DFT results

compound & symmetry & system & theory & lattice thermal conductivity along the a axis within a single 100 nm grain [W/m-K] & intragrain lattice thermal conductivity along b for a grain size of 100 nm [W/m-K] & κ$_{L}$ along c in a single 100 nm grain [W/m-K] \\
\hline
orthorhombic Ba$_{2}$LaMnSe$_{5}$ (barium lanthanum manganese selenide) & Cmc2$_{1}$, No. 36 & at a temperature of 300 K & r2SCAN+rVV10 & 1.7 & 0.40 & 0.61 \\